crystal & system & method & remark & result \\
\hline
the reaction acac* + O* → CH3C(O)CHC(CH2)O* + OH* on Mo(111) & acac: acetylacetonate & harmonic transition-state theory on RPBE//rev-vdW-DF2 & - & log10 of the forward rate constant in site⁻¹ s⁻¹ at 200 °C and unit coverages 4.9; log10 of the forward rate constant in site⁻¹ s⁻¹ at 300 °C and unit coverages 6.2; log10 of the forward rate constant in site⁻¹ s⁻¹ at 400 °C and unit coverages 7.1; log10 k$_b$ (s⁻¹ per site, unit coverages) at 300 °C 7.1 \\
reaction cyclo[C(CH(CH3)2)CH(O)CHC(CH3)CHCH]* → cymene* + O* on Ru(0001) & cymene: p-cymene & harmonic transition-state theory on optB88-vdW//rev-vdW-DF2 & the same calculation in rev-vdW-DF2 missed its lab check on barriers & log10(k$_f$/s⁻¹) at 200 °C 7.7; log10(k$_f$/s⁻¹) at 300 °C 8.7; log10(k$_f$/s⁻¹) at 400 °C 9.4; log10 k$_b$ (s⁻¹ per site, unit coverages) at 300 °C -4.5 \\